Computed values

Compound & Symmetry & Case & Theory & Calculated band gap [eV] \\
\hline
Ti2WNi & Fm-3m & - & TM & 0.00 \\
Ba$_2$Mg$_2$CuAg & #74 & - & HSE06 & 0.00 \\
CuSi & #71 & external pressure of 5 GPa & HSE06 & 0.00 \\
HfTi$_2$S$_6$ & #148 & - & rVV10 & 0.23 \\
InGaTeS5 & P1 & - & HSE06 & 2.84 \\
monochlorogermane (GeH$_3$Cl) & #36 & - & HSE06+D3 & 6.15 \\
CdZnTe2 & P3m1 & on the lattice of PbZnTe2 & HSE06 & 0.00 \\
CuAg$_3$Si$_2$Se$_6$ & #1 & external pressure of 1.5 GPa & HSE06 & 1.64 \\